Simulation summary

W3MoGeSi7 (Cm), +2.4% biaxial strain parallel to (001) / LDA / density of states within about 0.4 eV of the Fermi level: 0.177 states/eV per atom
Chevrel-phase NaMo6Se8, +2.4% biaxial strain parallel to (0001) / MS2 / density of states within about 0.4 eV of the Fermi level: 0.541 states/eV per atom
tungsten disulphide (WS2) (Pa-3), under 0.5 GPa / rev-vdW-DF2 / density of states within about 0.4 eV of the Fermi level: 1.031 states/eV per atom / enthalpy relative to the R3m structure: 651.5 meV/atom
CrTiNbN3 (P-3m1) / LAK / density of states within about 0.4 eV of the Fermi level: 0.370 states/eV per atom / spin polarisation near the Fermi level: -6.28 % / largest spin moment on one atom: 2.569 μB
Hf3Zr5N8 (P-6m2), P-6m2-ordered, unlike-pair fraction 38% / GGA-PBEsol / density of states within about 0.4 eV of the Fermi level: 0.255 states/eV per atom
La3Ni4Si4 (Immm), +1% biaxial strain parallel to (001) / GGA-PBEsol / density of states within about 0.4 eV of the Fermi level: 0.799 states/eV per atom / energy relative to the unstrained cell: 1.486 meV/atom / mean in-plane stress, positive in tension: 1.540 GPa
iron digermanide (FeGe2) (Fmmm), -1% biaxial strain parallel to (001) / GGA-PBE / density of states within about 0.4 eV of the Fermi level: 0.480 states/eV per atom / largest spin moment on one atom: 1.250 μB; vs experiment: unstrained FeGe2 (I4/mcm): ordered moment 1 μB (for Fe, 4.2 K, approximate)
Y5Sb3 (P63/mcm), uniaxial strain ∥ [1-100]: +2% / LDA / density of states within about 0.4 eV of the Fermi level: 0.775 states/eV per atom
TeSe3 (Cmmm) / WC / density of states within about 0.4 eV of the Fermi level: 0.567 states/eV per atom
Ti3Ta3C4N2 (P4mm), sheared by +2.4% between the [110] and [001] axes / optB88-vdW / density of states within about 0.4 eV of the Fermi level: 0.364 states/eV per atom
Sn4Si4C5Ge3 (Pm) / r²SCAN+rVV10 / density of states within about 0.4 eV of the Fermi level: 0.119 states/eV per atom
Ta3VS10 (Pmm2), at 4 GPa / GGA-PBE / density of states within about 0.4 eV of the Fermi level: 0.440 states/eV per atom
pyrite-type iron ditelluride / GGA-PBE (remark: doubtful) / density of states within about 0.4 eV of the Fermi level: 0.321 states/eV per atom
SnSi9C2 (Cm), under uniaxial strain of -3% in the [010] direction, other dimensions fixed / GGA-PBEsol / density of states within about 0.4 eV of the Fermi level: 0.158 states/eV per atom / uniaxial stress, positive in tension: -4.904 GPa
Ba (Fm-3m) / optB86b-vdW / density of states within about 0.4 eV of the Fermi level: 1.714 states/eV per atom / Drude plasma energy (mean over directions): 2.913 eV / resistivity times mean free path, ρλ (mean over directions): 20.21 10⁻¹⁶ Ω m² / energy relative to the bcc structure: 18.96 meV/atom
Ca2Ni6P5 (I4/mmm), under 6 GPa / revPBE / density of states within about 0.4 eV of the Fermi level: 0.530 states/eV per atom
Mg3MnZn2O6 (P3m1), P3m1 order with 0% unlike pairs / r²SCAN / density of states within about 0.4 eV of the Fermi level: 0.024 states/eV per atom / spin polarisation near the Fermi level: 66.27 % / largest spin moment on one atom: 3.977 μB / energy relative to the P3m1 order with 25% unlike pairs: -0.602 meV/atom
ScNi6AsP3 (P-6m2), uniaxial strain ∥ [0001]: +2.4% / WC / density of states within about 0.4 eV of the Fermi level: 0.538 states/eV per atom / energy relative to the unstrained cell: 4.141 meV/atom / uniaxial stress, positive in tension: 4.618 GPa
VMo2C3 (P-6m2) / GGA-PBEsol / density of states within about 0.4 eV of the Fermi level: 0.482 states/eV per atom
Mn ferrite (MnFe2O4) (Fd-3m) / r²SCAN / density of states within about 0.4 eV of the Fermi level: 1.004 states/eV per atom / spin polarisation near the Fermi level: 6.16 % / largest spin moment on one atom: 4.143 μB; vs experiment: ordered moment 4.6 μB (spinel, for Mn, 4.2 K, tetrahedral A-site average, about 81% Mn, rest Fe, neutron diffraction)
Tl2Ba2CuO6 (I4/mmm) / GGA-PBEsol / density of states within about 0.4 eV of the Fermi level: 0.129 states/eV per atom
FePtNi2 (Pmm2), +1.5% uniaxial strain along [100] / GGA-PBEsol / density of states within about 0.4 eV of the Fermi level: 0.945 states/eV per atom / spin polarisation near the Fermi level: -53.18 % / largest spin moment on one atom: 3.039 μB / energy relative to the unstrained cell: 1.584 meV/atom / uniaxial stress, positive in tension: 3.009 GPa
Nb2W2SSe7 (P3m1), under 2 GPa / PBE+D3(BJ) / density of states within about 0.4 eV of the Fermi level: 0.388 states/eV per atom
LaThRu6B4 (P6/mmm) / LDA / density of states within about 0.4 eV of the Fermi level: 0.713 states/eV per atom
hexavanadium tridecaoxide (V6O13) (C2/m), -1.5% biaxial strain parallel to (001) / GGA-PBE / density of states within about 0.4 eV of the Fermi level: 0.318 states/eV per atom / spin polarisation near the Fermi level: 61.28 % / largest spin moment on one atom: 0.722 μB / mean in-plane stress, positive in tension: -5.574 GPa
As4Ga3AlN8 (P3m1) / GGA-PBEsol / density of states within about 0.4 eV of the Fermi level: 0.248 states/eV per atom
W4GaTe8 (F-43m) / GGA-PBE (remark: doubtful: the average over energy may be far from the value at the Fermi level itself, and can even change the other way) / density of states within about 0.4 eV of the Fermi level: 0.400 states/eV per atom
MgCo6Ge6 (P6/mmm), under biaxial strain of +1% in the (10-10) plane, other dimensions fixed / LDA / density of states within about 0.4 eV of the Fermi level: 0.668 states/eV per atom
Hf3NbO8 (Pm-3m), at 3 GPa / GGA-PBE (remark: doubtful: the average over energy may be far from the value at the Fermi level itself, and can even change the other way) / density of states within about 0.4 eV of the Fermi level: 0.327 states/eV per atom
WMoP2I2 (Pmc21), under biaxial strain of -4.5% in the (010) plane, other dimensions fixed / r²SCAN / density of states within about 0.4 eV of the Fermi level: 0.506 states/eV per atom
Si4GeC2Sn (Cm) / GGA-PBE / density of states within about 0.4 eV of the Fermi level: 0.226 states/eV per atom / energy relative to the Pm order with 71% unlike pairs: 101.3 meV/atom
ZrGeSi2S8 (I-4) / LDA / density of states within about 0.4 eV of the Fermi level: 0.389 states/eV per atom